DFT results

Q: What does hybrid DFT (HSE06) give for Sr3Pd7Si2 (C2/m)?
A: The density of states within about 0.4 eV of the Fermi level is 0.315 states/eV per atom.

Task: estimate the LAK result for intermetallic MnGa2 (P4/mmm).
Answer: density of states within about 0.4 eV of the Fermi level 0.423 states/eV per atom, spin polarisation near the Fermi level -21.57 % and largest spin moment on one atom 2.677 μB

Q: What does hybrid DFT (HSE06) give for a Ca(Y) center (next to 1 Ni and 6 Pt) in intermetallic Y3Pt2Ni (P21/m) (1 in 12)?
A: The density of states within about 0.4 eV of the Fermi level is 0.502 states/eV per atom.

Task: estimate the DFT (r2SCAN) result for a Ti(Zr) center in Hf3Zr2C2N3 (C2/m) (1 in 6).
Answer: density of states within about 0.4 eV of the Fermi level 0.226 states/eV per atom

Q: What does DFT (PBEsol) give for Cu substituting for Au (next to 7 Au and 3 In) in Au7In3 (P-3c1) (1 in 42)?
A: The density of states within about 0.4 eV of the Fermi level is 0.241 states/eV per atom.

Q: What does r2SCAN+D3(BJ) give for lanthanum tin oxide (La3SnO2) (I4/mmm)?
A: The density of states within about 0.4 eV of the Fermi level is 0.395 states/eV per atom.

Q: What does DFT (r2SCAN) give for Sn2Pt3S2Se8 (P3m1)?
A: The density of states within about 0.4 eV of the Fermi level is 0.115 states/eV per atom.

Q: What does DFT (r2SCAN) give for NbWSiC3 (P3m1)?
A: The density of states within about 0.4 eV of the Fermi level is 0.385 states/eV per atom.

Task: estimate the DFT (r2SCAN) result for a Co(Ni) center (next to 12 Ni) in intermetallic CrNi7 (Fm-3m) (1 in 28).
Answer: density of states within about 0.4 eV of the Fermi level 1.167 states/eV per atom, spin polarisation near the Fermi level -25.02 %, net spin moment of the cell 29.08 μB and largest spin moment on one atom 2.698 μB

Q: What does HSE12s give for a Ru(Al)^{0} center in intermetallic Ti3Ru4Al (Pmmm) (32-atom cell) (remark: doubtful: the average over energy may be far from the value at the Fermi level itself, and can even change the other way)?
A: The density of states within about 0.4 eV of the Fermi level is 0.279 states/eV per atom.

Q: What does DFT (r2SCAN) give for W substituting for Zr (next to 4 Au, 4 In and 4 Zr) in Zr3Au2In (P4/mmm) (1 in 12)?
A: The density of states within about 0.4 eV of the Fermi level is 0.831 states/eV per atom.

Q: What does hybrid DFT (HSE06) give for tungsten molybdenum carbide (WMoC) (P-3m1)?
A: The density of states within about 0.4 eV of the Fermi level is 0.396 states/eV per atom.

Q: What does hybrid DFT (HSE06) give for ordered Si1.5Sn0.5C (P3m1)?
A: The density of states within about 0.4 eV of the Fermi level is 0.076 states/eV per atom.

Task: estimate the r2SCAN+rVV10 result for a Ni(Pt) center (next to 6 Y) in intermetallic Y6Pt13Ga4 (Im-3m) (1 in 26).
Answer: density of states within about 0.4 eV of the Fermi level 0.363 states/eV per atom

Task: estimate the DFT (r2SCAN) result for a Hf(Np) center in rocksalt NpN (1 in 16).
Answer: density of states within about 0.4 eV of the Fermi level 0.880 states/eV per atom, spin polarisation near the Fermi level 57.52 %, net spin moment of the cell 54.99 μB and largest spin moment on one atom 3.151 μB

Q: What does DFT (r2SCAN) give for a N(i)^{0} center in lanthanum rhodium silicide (La2RhSi3) (P6/mmm) (24-atom cell)?
A: The density of states within about 0.4 eV of the Fermi level is 0.388 states/eV per atom.

Q: What does TM give for ordered HfSnS2.5Te1.5 (Cm)?
A: The density of states within about 0.4 eV of the Fermi level is 0.191 states/eV per atom.

Q: What does DFT (PBEsol) give for a He(i)^{0} center in intermetallic CrAl7 (Fm-3m) (32-atom cell)?
A: The density of states within about 0.4 eV of the Fermi level is 0.484 states/eV per atom, the spin polarisation near the Fermi level is 1.11 %, the net spin moment of the cell is 6.691 μB and the largest spin moment on one atom is 2.637 μB.

Q: What does TM give for Sc4FeRh3 (I4/mmm)?
A: The density of states within about 0.4 eV of the Fermi level is 0.469 states/eV per atom.

Task: estimate the hybrid DFT (HSE06) result for a neutral Zr-on-Sb antisite in Zr4AlC2Sb (P-6m2) (32-atom cell).
Answer: density of states within about 0.4 eV of the Fermi level 0.409 states/eV per atom

Q: What does r2SCAN+SOC give for Nb substituting for Ta (site 3 of 3) in HfTa3C3 (R3m) (1 in 12)?
A: The density of states within about 0.4 eV of the Fermi level is 0.370 states/eV per atom.

Q: What does HSEsol give for a Ti(V) center in intermetallic VRuRhZn (F-43m) (1 in 8)?
A: The density of states within about 0.4 eV of the Fermi level is 0.120 states/eV per atom.

Task: estimate the mBEEF result for a neutral C interstitial in Y3Au2Ag3 (P31m) (24-atom cell).
Answer: density of states within about 0.4 eV of the Fermi level 0.521 states/eV per atom

Task: estimate the DFT-LDA result for K2RuOsO2Cl8 (P-1).
Answer: density of states within about 0.4 eV of the Fermi level 0.639 states/eV per atom, spin polarisation near the Fermi level -11.63 % and largest spin moment on one atom 0.652 μB

Task: estimate the vdW-DF2 result for a V(Zn)^{0} center in zinc chromium telluride (ZnCr2Te4) (Fd-3m) (28-atom cell).
Answer: density of states within about 0.4 eV of the Fermi level 0.309 states/eV per atom, spin polarisation near the Fermi level 44.88 %, net spin moment of the cell 22.75 μB and largest spin moment on one atom 3.274 μB

Q: What does WC give for a Ga(In) center in intermetallic Ir3InAl2 (P4/mmm) (1 in 4)?
A: The density of states within about 0.4 eV of the Fermi level is 0.244 states/eV per atom.

Task: estimate the DFT (r2SCAN) result for lanthanum yttrium bismuth antimonide (La4Y4Bi3Sb) (I4mm).
Answer: density of states within about 0.4 eV of the Fermi level 0.890 states/eV per atom, shear modulus (Hill average) 32.86 GPa, Young's modulus (Hill average) 82.46 GPa, energy of mixing from LaYBi and LaYSb in the P4/nmm structure 1.096 meV/atom, Poisson's ratio (Hill average) 0.255 and longitudinal speed of sound in a polycrystal 3.755 km/s

Q: What does hybrid DFT (HSE06) give for a Ga(Si) center (next to 3 Ge, 3 Mo, 2 Si and 1 Ta) in TaMo3Ge4Si4 (Pm) (6.25% Ga)?
A: The density of states within about 0.4 eV of the Fermi level is 0.187 states/eV per atom.

Q: What does HISS give for neutral vanadium on the manganese site in intermetallic TiV2Mn (Immm) (36-atom cell)?
A: The density of states within about 0.4 eV of the Fermi level is 0.682 states/eV per atom.

Task: estimate the DFT (PBEsol) result for a neutral N vacancy (site 1 of 5) in Ta5WCN5 (Pm) (24-atom cell).
Answer: density of states within about 0.4 eV of the Fermi level 0.249 states/eV per atom

Q: What does optB86b-vdW give for intermetallic Ti3VMn4 (P4/mmm) (remark: doubtful: the average over energy may be far from the value at the Fermi level itself, and can even change the other way)?
A: The density of states within about 0.4 eV of the Fermi level is 1.034 states/eV per atom.

Q: What does DFT (r2SCAN) give for a Nb(Mo) center (site 1 of 3) in Ta2Mo3C2N3 (P3m1) (1 in 12)?
A: The density of states within about 0.4 eV of the Fermi level is 0.187 states/eV per atom.